In2Ga2AsSb3 [P3m1, #156] was studied in Hartree-Fock, where its cell volume per atom equals 31.6 Å^3/atom. Rb3RhF6 [R-3] was studied in DFT-PBEsol, where its C44 equals 9.10 GPa, its maximum phonon frequency at Γ (simulation cell) equals 522.6 1/cm, its VRH Poisson's ratio equals 0.414, its polycrystalline longitudinal sound velocity equals 3.130 km s⁻¹, its polycrystalline transverse sound velocity equals 1.198 km s⁻¹ and its Debye characteristic temperature from elastic data equals 152.8 K. Within HSE03, Sc2Co [I4/mcm, #140] is found to have a calculated band gap E_g of 0.00 eV. ordered InAs0.75P0.25 [Cm, #8] was studied in DFT (r2SCAN), where its cell volume per atom equals 27.8 Å^3/atom. AlB2N3 [P3m1, #156] was studied in PET-OMat-S (machine-learned potential), where its lattice thermal conductivity (κ_xx + κ_yy + κ_zz)/3 at room temperature equals 95.52 W m⁻¹ K⁻¹, its lattice thermal conductivity perpendicular to the c axis at room temperature equals 106.6 W m⁻¹ K⁻¹, its c-axis lattice thermal conductivity at room temperature equals 73.35 W m⁻¹ K⁻¹ and its average lattice thermal conductivity of the isotopically pure crystal at room temperature equals 101.3 W m⁻¹ K⁻¹. Ti2RuSi2 [Immm] was studied in TM, where its formation energy from the elements equals -0.83 eV atom⁻¹. Within MACE-MPA-0 (machine-learned potential), Zn4TeSe3 [Cm] is found to have a VRH Poisson's ratio of 0.248, a polycrystalline longitudinal sound velocity of 2.616 km s⁻¹, a polycrystalline transverse sound velocity of 1.515 km s⁻¹ and a Debye characteristic temperature from elastic data of 163.2 K. Within PET-OMat-S (machine-learned potential), KRbCrH5 [Pmmm, #47] (remark: not the ground state) is found to have a formation energy from the elements of -0.13 eV atom⁻¹. Within PET-MAD-S 1.6+D3(BJ) (machine-learned potential), IrSF [R3m] is found to have a cell volume per atom of 16.1 Å^3/atom. SrY2O4 (strontium yttrate) [Fd-3m, #227] was studied in hybrid DFT (HSE06) (remark: doubtful: it includes the strain energy of another functional's geometry), where its formation energy from the elements equals -3.46 eV atom⁻¹. Within DD-RSH-CAM, GdOF (gadolinium oxide fluoride) [P4/nmm, #129] is found to have a net magnetization of 2.33 μB per atom. CdZn5S6 [Pmm2, #25] was studied in DFT (r2SCAN), where its ρ_calc equals 4.277 g/cm³, its average distance from each atom to its closest neighbor equals 2.350 Å, its lattice parameter a equals 3.855 Å, its length of lattice vector b equals 11.63 Å, its lattice parameter c equals 5.470 Å and its average S-site bond length (4 nearest neighbors) equals 2.370 Å.